r2SCAN+rVV10 shifted to the HSE06 gap run on FrIBr6 (space group C2/m) finished: calculated absorption edge offset above E_g = 0.03 eV, direct absorption edge (α = 10 μm⁻¹) = 2.01 eV, ideal solar cell efficiency for a 0.5 μm thick absorber with direct absorption only = 25.0 %
r2SCAN+rVV10 shifted to the HSE06 gap run on Br9Cs3Nb2 (space group P63/mmc) finished: calculated absorption edge offset above E_g = 0.03 eV, direct absorption edge (α = 10 μm⁻¹) = 1.28 eV, linear absorption coefficient (direct transitions, 589 nm) = 1.4 per μm, ideal solar cell efficiency for a 0.5 μm thick absorber with direct absorption only = 24.0 %